Calculated properties

Ba<sub>2</sub>PI (space group R-3m, No. 166), temperature: 300, carriers: electrons, doping: 19 | AMSET in r²SCAN with spin-orbit coupling | n-type carrier mobility at 300 K computed with AMSET 20 cm² V⁻¹ s⁻¹ | n-type Seebeck coefficient S (10¹⁹ cm⁻³, 300 K, AMSET) -308 μV K⁻¹ | maximum n-type power factor at 300 K (AMSET) 20.7 μW/(cm K²)
ordered Cd<sub>0.8</sub>Zn<sub>0.2</sub>S (space group I-4, No. 82), temperature: 300, carriers: electrons, doping: 19 | AMSET in r²SCAN with spin-orbit coupling | n-type carrier mobility at 300 K computed with AMSET 269 cm² V⁻¹ s⁻¹ | n-type Seebeck coefficient S (10¹⁹ cm⁻³, 300 K, AMSET) -107 μV K⁻¹ | maximum n-type power factor at 300 K (AMSET) 4.7 μW/(cm K²)
InSiS<sub>3</sub> (space group P-31m, No. 162), temperature: 300, carriers: electrons, doping: 19 | AMSET in r²SCAN with spin-orbit coupling | n-type carrier mobility at 300 K computed with AMSET 160 cm² V⁻¹ s⁻¹ | n-type Seebeck coefficient S (10¹⁹ cm⁻³, 300 K, AMSET) -133 μV K⁻¹ | maximum n-type power factor at 300 K (AMSET) 5.2 μW/(cm K²)
cation-ordered orthorhombic zinc titanium nitride, temperature: 300, carriers: electrons, doping: 19 | AMSET in r²SCAN | n-type carrier mobility at 300 K computed with AMSET 80 cm² V⁻¹ s⁻¹ | n-type Seebeck coefficient S (10¹⁹ cm⁻³, 300 K, AMSET) -322 μV K⁻¹ | maximum n-type power factor at 300 K (AMSET) 12.1 μW/(cm K²)